Simulation summary

Calculations on a Ga atom (bonded to 5 O at 1.88 to 2.03 Å) in low-density a-InGaZnO₄ model with ρ = 4.75 g·cm⁻³ (non-defective cell, melt-quench realization 3) with LAK on r2SCAN geometries (remark: such values missed their lab check; a learned potential made the glass) yield a ⁷¹Ga quadrupole coupling constant (C_Q) of -14.7 MHz.